Computed values

r2SCAN ΔSCF on r2SCAN+rVV10 geometries predicts that a surface Zr atom (bonded to 6 O, and to F of the adsorbate; 1.1 Å below the adsorbate-free surface's top heavy atom) beside intact adsorbed XeF2 on clean m-ZrO₂(1̄11) (adsorbate coverage of 0.75 per nm²) (remark: its lab check passed, but had no case like this; at best metastable, as a reacted form is lower; less sure for a transition metal in a compound) has a Zr 3d5/2 chemical shift referenced to the substrate's own Zr 3d5/2 line of 0.31 eV, a ΔBE_initial(Zr 3d5/2) vs. substrate peak of 0.26 eV and a core-hole screening contribution to the Zr 3d5/2 BE shift relative to the substrate signal of 0.05 eV.

PBEsol ΔSCF on r2SCAN+rVV10 geometries predicts that a Zr atom (in a molecule with no bond to the surface; bonded to 3 N and 5 C) of intact adsorbed ZrCp(NMe2)3 on α-cristobalite SiO₂(101) surface with 4.9 single silanol groups per nm² (adsorbate coverage of 0.61 per nm²) (remark: not checked against measurements; at best metastable, as a reacted form is lower; less sure for a transition metal in a compound) has a Zr 3d5/2 chemical shift relative to Zr bonded to 3 N and 5 C in gaseous cyclopentadienyltris(dimethylamido)zirconium of 0.71 eV.

HSE06 ΔSCF on r2SCAN+rVV10 geometries gives a Zr atom (bonded to 3 N and 5 C, and to 2 O of the surface) of intact adsorbed ZrCp(NMe2)3 on clean m-HfO₂(1̄11) (adsorbate coverage of 0.76 per nm²) (remark: not checked against measurements; less sure for a transition metal in a compound) a Zr 3d5/2 chemical shift relative to Zr bonded to 3 N and 5 C in gaseous cyclopentadienyltris(dimethylamido)zirconium of 0.77 eV.

r2SCAN ΔSCF on r2SCAN+rVV10 geometries predicts that a Zr atom (in C7H12NOZr; bonded to O, N and 5 C, and to 2 O of the surface) of the adsorbed product of the step O-Zr(C5H5)(NMe2)2* + H2O → O-Zr(C5H5)(NMe2)(OH)* + HNMe2 (earlier: ZrCp(NMe2)3 binds at O-H and loses NMe2 as HNMe2) on am-InGaZnO₄ with a surface OH concentration of 6.9 per nm² (adsorbate coverage of 0.86 per nm²) (remark: not checked against measurements; one small patch, and a learned potential made the glass; the surface is metastable, as it has a lower form; the product may have lower forms; less sure for a transition metal in a compound) has a Zr 3d5/2 chemical shift relative to Zr bonded to 3 N and 5 C in gaseous cyclopentadienyltris(dimethylamido)zirconium of 0.52 eV, an initial-state part of the Zr 3d5/2 shift (relative to Zr bonded to 3 N and 5 C in gaseous ZrCp(NMe2)3) of 1.17 eV and a final-state (screening) part of the Zr 3d5/2 shift (relative to Zr bonded to 3 N and 5 C in gaseous ZrCp(NMe2)3) of -0.65 eV.

r2SCAN ΔSCF on r2SCAN+rVV10 geometries gives a Zr atom (bonded to 4 Cl, and to 2 N of the surface) of intact adsorbed ZrCl4 on β-Si₃N₄ (101̄0) with surface densities of 4.5 nm⁻² for NH₂ and 4.5 nm⁻² for NH (adsorbate coverage of 0.76 per nm²) (remark: not checked against measurements; less sure for a transition metal in a compound) a XPS chemical shift of Zr 3d5/2 vs. Zr bonded to 4 Cl in ZrCl₄(g) of -3.11 eV, a Zr 3d5/2 initial-state shift vs. Zr bound to 4 Cl in ZrCl₄(g) of -1.86 eV and a core-hole screening part of the Zr 3d5/2 CLS relative to Zr coordinated to 4 Cl in an isolated ZrCl₄ molecule of -1.25 eV.

PBEsol ΔSCF on r2SCAN+rVV10 geometries gives a Zr atom (in C9H24N3Zr; bonded to 3 N, and to 2 O of the surface) of the adsorbed product of the step O-H* + Zr(NEtMe)4 → O-Zr(NEtMe)3* + HNEtMe on amorphous Ta2O5 with 4.7 OH per nm² (coverage 0.79 per nm²) (remark: not checked against measurements; one small patch, and a learned potential made the glass; the surface is metastable, as it has a lower form; the product may have lower forms; less sure for a transition metal in a compound) a core-level Zr 3d5/2 binding-energy shift (relative to Zr bonded to 4 N in gaseous Zr(NEtMe)4) of 0.12 eV.

HSE06 ΔSCF on r2SCAN+rVV10 geometries predicts that a Zr atom (bonded to 4 Cl, and to 2 O of the surface) of intact adsorbed ZrCl4 on AlN(101̄0) with one OH on each surface Al atom and one H on each surface N atom (adsorbate coverage of 1.08 per nm²) (remark: not checked against measurements; the surface is metastable, as it has a lower form; less sure for a transition metal in a compound) has a XPS chemical shift of Zr 3d5/2 vs. Zr bonded to 4 Cl in ZrCl₄(g) of -2.15 eV.